DFT results

Sr3Ni4In4 intermetallic (space group I-43m, no. 217) by Meep, on r²SCAN → polarization extinction ratio (PER) of the wire grid at 365 nm 20.5 dB, transmission of the wire grid at 365 nm 64 %
Ba3Sn2 intermetallic (space group P4_32_12, no. 96), gap: own, wavelength: 365, period: 100, width: 30, height: 150 by Meep, on r²SCAN+rVV10 → polarization extinction ratio (PER) of the wire grid at 365 nm 24.9 dB, transmission of the wire grid at 365 nm 65 %
gadolinium copper antimonide GdCuSb2 (space group P4/nmm, no. 129) by Meep, on r²SCAN → polarization extinction ratio (PER) of the wire grid at 365 nm 32.8 dB, transmission of the wire grid at 365 nm 65 %
scandium zinc telluride Sc6ZnTe2 (space group P-62m, no. 189) by Meep, on r²SCAN → polarization extinction ratio (PER) of the wire grid at 365 nm 19.6 dB, transmission of the wire grid at 365 nm 65 %
LiNpRh2 intermetallic (space group Fm-3m, no. 225) by Meep, on r²SCAN → polarization extinction ratio (PER) of the wire grid at 365 nm 33.1 dB, transmission of the wire grid at 365 nm 66 %
lanthanum ruthenium silicide LaRuSi3 (space group I4mm, no. 107) by Meep, on r²SCAN → polarization extinction ratio (PER) of the wire grid at 365 nm 27.9 dB, transmission of the wire grid at 365 nm 65 %
calcium vanadium oxide Ca3V10O25 (space group P1, no. 1) by Meep, on r²SCAN+U with the gap of HSE06 → polarization extinction ratio (PER) of the wire grid at 365 nm 3.6 dB, transmission of the wire grid at 365 nm 83 %
scandium niobium carbide ScNb4C4 (space group C2/m, no. 12) by Meep, on r²SCAN → polarization extinction ratio (PER) of the wire grid at 365 nm 34.0 dB, transmission of the wire grid at 365 nm 64 %
samarium cadmium antimonide Sm2CdSb4 (space group P-4m2, no. 115) by Meep, on r²SCAN → polarization extinction ratio (PER) of the wire grid at 365 nm 32.7 dB, transmission of the wire grid at 365 nm 65 %
Co(SO4)F (space group P-1), gap: G0W0, wavelength: 365, period: 100, width: 30, height: 150 by Meep, on r²SCAN+rVV10 with the gap of VASP's G₀W₀@r²SCAN → polarization extinction ratio (PER) of the wire grid at 365 nm 7.5 dB, transmission of the wire grid at 365 nm 64 %
trirutile CuTa2O6 by Meep, on r²SCAN+U with the gap of HSE06 → polarization extinction ratio (PER) of the wire grid at 365 nm 0.7 dB, transmission of the wire grid at 365 nm 95 %
Zn3CoFe8O16 (space group P-4m2) by Meep, on r²SCAN+U with the gap of HSE06 → polarization extinction ratio (PER) of the wire grid at 365 nm 2.7 dB, transmission of the wire grid at 365 nm 91 %
PuFeAl intermetallic (space group P-62m, no. 189) by Meep, on r²SCAN → polarization extinction ratio (PER) of the wire grid at 365 nm 28.5 dB, transmission of the wire grid at 365 nm 66 %
LaNiTeO6 (space group C2, no. 5), gap: own, wavelength: 365, period: 100, width: 30, height: 150 by Meep, on r²SCAN → polarization extinction ratio (PER) of the wire grid at 365 nm 4.4 dB, transmission of the wire grid at 365 nm 84 %
Zn2Sn2Sb3As (space group C2), gap: HSE06, wavelength: 365, period: 100, width: 30, height: 250 by Meep, on r²SCAN with the gap of HSE06 (remark: a lower bound) → polarization extinction ratio (PER) of the wire grid at 365 nm 66.5 dB
L21 ScNi2Al by Meep, on r²SCAN → polarization extinction ratio (PER) of the wire grid at 365 nm 23.1 dB, transmission of the wire grid at 365 nm 65 %